DFT results

a regular Hf-O bond near the interface of amorphous HfO2 on amorphous In2O3, 2.0 Å into the amorphous HfO2 from interface 1, total charge 0, reaction: among the atoms of Hf-O + HF, a step that breaks O-H and forms O-H by HISS (remark: one path at one site in one model; a more direct path may be much lower; an end point may not be fully relaxed; more than one step, with one saddle converged; not checked against measurements) => forward barrier height 0.67 eV, reverse barrier 0.16 eV
gaseous IrF6⁺, triplet, cation of: iridium hexafluoride by PBE0-D3(BJ)//ωB97X-D3(BJ) (remark: the singlet is spin-contaminated, so the true gap is probably about twice this) => relative electronic energy of the singlet (triplet = 0) 0.23 eV
cyclo[CCH2CH2CHCCHCH2CH] adsorbed on Ir(111) by optB88-vdW//rev-vdW-DF2 (remark: the same calculation in rev-vdW-DF2 missed its lab check) => energy of formation from CH₄(g) and H₂(g) 6.53 eV
otherwise H-covered Si(001)-2×1, band of the Si-H stretch of SiH2 bonded to two Si (the lower in wavenumber of 2 such; one mode per cell) at the reacting site before the step Cl* + H* → HCl(g) (with both atoms from the first of two neighbouring top atoms that aren't dimerised (SiH-Cl and SiH-H); each site atom also has an outer H), 2.4 nm² cell by rev-vdW-DF2 (remark: not checked against measurements) => IR intensity per cell from the dynamic dipole normal to the surface 2.9 km/mol
amorphous In-Ga-Zn-O (In:Ga:Zn = 3:1:2), In atom (bonded to 5 O; 3.82 Å from the defect) at an O vacancy (charge +2; the missing O was bonded to 1 In and 2 Zn; nearest metals Zn at 2.2 Å, In at 2.6 Å, Zn at 2.9 Å, Zn at 3.2 Å and In at 3.2 Å) by DFT (r2SCAN) (remark: not checked against measurements; a learned potential made the glass; without the cell's charged background, about 0.2 eV higher per unit of positive charge; with the core hole its sign may differ) => initial-state In 1s core-level binding energy shift relative to the In average in the defect-free film 0.40 eV, initial-state ΔBE(In 1s) vs. the same atom without the defect 0.12 eV
F-43m GaAs containing 3.4×10²⁰ cm⁻³ of Mg_Ga defects (1.56% of Ga sites), periodically repeated neutral dopants, lattice constants fixed at the undoped r2SCAN values, no SOC by DFT (r2SCAN) (remark: the same calculation in HSE06 missed its lab check) => increase in the optical gap ΔEg,opt 0.282 eV, optical effective mass of holes m*_opt 0.411 mₑ, ωp (unscreened) 1.07 eV
O vacancy with added N near the amorphous HfO₂/amorphous In₃GaZn₂O₈ interface, 2.9 Å into the a-In₃GaZn₂O₈ from interface 1 by hybrid DFT (HSE06) (remark: one site in one model) => total spin magnetic moment (q = +3) 2 μ_B, length of the shortest bond formed by the N atom, with O, charge state +3 1.247 Å, IAO charge on the nitrogen atom (q = +3) -0.07 e, largest atomic Hirshfeld spin population, on N, charge state +3 1.11 μ_B
h-BN-like Al₀.₇₅Sc₀.₂₅N with 18.8% Zr and 6.25% compensating vacancies on the cation sublattice, constrained to be planar, fully relaxed, single Al₂₄Sc₁₂Zr₉N₄₈ SQS by DFT-LDA (remark: the same calculation in HSE06 missed its lab check) => computed E_gap (counting any defect levels) 1.27 eV
the gas-phase insertion Ru(CH3)Cp(CO)2 + SiH2 → Ru(SiH2CH3)Cp(CO)2 by ωB97X-D3(BJ) => entropy of reaction at 298 K and 1 bar -159.3 J/(mol K), ZPE correction to ΔH_rxn 17.2 kJ mol⁻¹
Mo((CH3)3CN)2(CH3NCH2)(N(CH3)2) adsorbed on Si-terminated Mo3Si(110) by rev-vdW-DF2 => Bader charge on the adsorbate (net) -1.57 e, Δφ on adsorption at 2.03 nm² per adsorbate -0.67 eV, highest harmonic vibrational frequency of the adsorbate 3087 cm^-1
m-ZrO₂(1̄11) surface (P21/c phase), with water at a chemical potential of -1.5 eV from a free molecule's energy at 0 K, lowest termination found by r²SCAN+rVV10 (remark: not checked against measurements) => water coverage 2.3 H2O per nm²
gas-phase reaction MoHCl3(PMe3)2 → MoCl2(PMe3)2 + HCl by PBE0-D3(BJ) (remark: not checked against measurements; a ground state's spin is unsure) => ΔrH(298 K) 156.8 kJ mol⁻¹, reaction entropy at 298 K and 1 bar 168 J/(mol K)
α-moly disilicide (space group I4/mmm, tetragonal) by optB88-vdW//rev-vdW-DF2 => formation energy -0.33 eV/atom; vs experiment: formation enthalpy -131.8 kJ/mol (tetragonal, 298 K)
bare (111) face of copper, (cyclopentadienyl)tris(dimethylamido)hafnium adsorbed on a full inhibitor layer of butyl(dimethylamino)dimethylsilane (bound by SiMe2(nBu)(NMe2) → SiC8H20N* + ½ H2; 1.3 per nm²), less one molecule per cell,, supercell area of 1.48 nm² by transition-state theory on r²SCAN+rVV10 (remark: not checked against measurements; with estimated vibrations) => Arrhenius Ea for molecular desorption at 250 °C 1.17 eV, log₁₀ of the Arrhenius prefactor for desorption of the intact molecule, in s⁻¹, at 250 °C 19.1, decadic logarithm of the molecular desorption rate constant in s⁻¹ at 150 °C 5.2, decadic logarithm of the molecular desorption rate constant in s⁻¹ at 250 °C 7.9, decadic logarithm of the molecular desorption rate constant in s⁻¹ at 350 °C 9.7
amorphous In-Ga-Zn-O (In:Ga:Zn = 5:1:3), In atom (bonded to 5 O; 2.60 Å from the defect) at interstitial H (charge +1; as a hydroxyl; nearest metals In at 2.6 Å, Zn at 2.6 Å, In at 2.6 Å, In at 2.6 Å and In at 2.7 Å) by DFT (r2SCAN) (remark: not checked against measurements; a learned potential made the glass; without the cell's charged background, about 0.2 eV higher per unit of positive charge; with the core hole its sign may differ) => initial-state In 1s core-level binding energy shift relative to the In average in the defect-free film -0.07 eV, initial-state ΔBE(In 1s) vs. the same atom without the defect 0.17 eV
clean NiAl(110), surface Al atom (bonded to 6 Ni and 4 Al, and to Br of the adsorbate; level with the adsorbate-free surface's top heavy atom) beside reacted HBr (split into Br (on Al and Ni) and H (on Ni)), coverage = 1.08/nm2 by r²SCAN ΔSCF on r²SCAN+rVV10 geometries (remark: its lab check passed, but had no case like this; its calibration, in a metal, may not carry over; other products may be lower) => BE(Al 2p3/2) relative to the Fermi edge with single-line experimental calibration 72.83 eV